DFT results

- LiCdAlTe3 [Cm, monoclinic]: r2SCAN meta-GGA mean atomic volume 32 A^3/atom